CaBe2Al2P4 (No. 164) by r2SCAN => density ρ 2.41 g/cm³, formation energy with respect to competing phases 112 meV per atom, cohesion energy 4.08 eV atom⁻¹
Ni2Mn5O12 (No. 2) by PBE => volume per atom 10.1 Å³/atom
LaNbF7 (No. 59) by r2SCAN+rVV10 => density ρ 4.92 g/cm³, formation energy with respect to competing phases 53 meV per atom, cohesion energy 5.70 eV atom⁻¹
SrZrN2 (No. 166) by HSE06 => computed E_g^dir 1.72 eV, density ρ 5.95 g/cm³, formation energy with respect to competing phases 11 meV per atom